{"formula": "monoclinic Hf2ZrTi2N5 (hafnium zirconium titanium nitride)", "sg": "C2/m", "case": "point defect Sn_Ti, 1 of 6 replaced", "xc": "r2SCAN+D3(BJ)-ATM+SOC", "DOS near EF (about ±0.4 eV) [states/eV per atom]": 0.330}
{"formula": "LuScTi2O7", "sg": "C2", "case": "V substituting for Ti, 25% V", "xc": "PBE+U", "calculated largest Eg near the Fermi energy [eV]": 1.701, "calculated energy separation between the highest filled and lowest empty states [eV]": 1.404}
{"formula": "tetragonal CaPd2Ge2 (calcium palladium germanide)", "sg": "I4/mmm", "case": "(100) surface, 8.7 Å slab", "xc": "DFT (PBE)", "specific surface energy [J m⁻²]": 0.92}
{"formula": "monoclinic WMo2S3Se3", "sg": "Cm", "case": "isolated sheet, number of layers: 1", "xc": "PBE+D3(BJ)", "average nearest-neighbour interatomic distance [Å]": 2.445, "separation of the outermost nuclei along the surface normal [Å]": 3.430, "unit-cell edge length a [Å]": 3.216, "unit cell dimension b [Å]": 16.70}